{"compound": "FO₂V", "space_group": "P6₃/m", "method": "HSE06, on the structure from r2SCAN, of the electrons alone, at long wavelengths", "birefringence in HSE06": 0.340, "refractive index in HSE06": 1.735}
{"compound": "B₂CTa₂", "space_group": "R3̄m", "method": "r²SCAN", "magnetic moment [μB/atom]": 0.0}
{"compound": "CuNb₃O₈", "space_group": "P1̄", "method": "r2SCAN, harmonic", "lowest optical phonon at Γ (negative if imaginary) by r2SCAN [cm⁻¹]": 28, "highest phonon at Γ without the LO shift by r2SCAN [cm⁻¹]": 977, "lowest phonon among the waves that double the cell (negative if imaginary) by r2SCAN [cm⁻¹]": 13, "most imaginary phonon (negative, or 0 if there is none) by r2SCAN [cm⁻¹]": 0, "top of the phonon spectrum by r2SCAN [cm⁻¹]": 1004, "mean phonon frequency by r2SCAN [cm⁻¹]": 366}
{"compound": "Ge₅S₆", "space_group": "F4̄3m", "method": "r²SCAN", "density [g/cm³]": 3.09, "energy above competing phases [meV/atom]": 24, "cohesive energy [eV/atom]": 3.68}
{"compound": "NiSSe", "space_group": "F4̄3m", "method": "r2SCAN+rVV10, Reuss's bound at 300 K", "Reuss bulk modulus at 300 K by r2SCAN [GPa]": 56.4}
{"compound": "Al₃Ca₃Si₅Sr", "space_group": "P3m1", "method": "r²SCAN", "volume [Å³/atom]": 22}
{"compound": "F₁₀K₄Ni₃", "space_group": "I4/mmm", "method": "r2SCAN+U", "formation energy [eV/atom]": -2.7}
{"compound": "AlBO₇SiSr₂", "space_group": "P2₁", "method": "r²SCAN", "electronic permittivity": 2.87, "lowest optical vibration at Γ [cm⁻¹]": 90, "highest vibration at Γ, with the longitudinal shift [cm⁻¹]": 1179}